Computed values

- α-quartz SiO2 (P3221), Al on Si's site next to interstitial K, charge +1, spin 1/2, about C1 symmetry: HSE06 (remark: HSE06, which gave the structure, may spread the hole too far) total aluminum spin population -0.01 electrons, total potassium spin population 0.00 electrons, total oxygen spin population 1.02 electrons, total silicon spin population -0.01 electrons
- α-Al2O3, La_Al–Zn_Al center, charge 0, spin 1/2, about C1 symmetry: PBEsol on HSE06 geometries total aluminum spin population -0.01 electrons, total lanthanum spin population 0.04 electrons, total oxygen spin population 0.96 electrons, total zinc spin population 0.01 electrons